Calculated properties

- amorphous-phase WO3, reaction W-O + H2S → W-SH + H-O of one molecule with one W-O bond, at one typical 1.81 Å bond of the attacked WO4 unit, leaving O shared by 2 W with a bond angle of 124°, product-state values: r2SCAN+rVV10 (remark: a learned potential made the glass; its cells are open ones, with large voids; the attacked bond doesn't fully break) internuclear distance r between the attacked tungsten and the leaving oxygen 2.08 angstrom, r(W_attacked–S_molecule) 2.39 angstrom, d(S_molecule–H_transferred) 3.32 angstrom, leaving O–transferred H separation 0.98 angstrom